rev-vdW-DF2 gives Pd9InSb2 (P-3m1) an electronic density of states near the Fermi level (within about 0.4 eV) of 0.397 states/eV per atom.
HSEsol predicts that AlSc2N3 (P-3m1) (biaxially strained by -0.5% in the (0001) plane) has a V/N of 10.0 A^3/atom.